Calculated properties

r2SCAN meta-GGA run on cubic SrTiO3 [Pm-3m], C on O's site finished: shortest C–Ti bond length, q = -2 = 1.88 Å, displacement of C from the lattice site in charge state -2 = 0.18 Å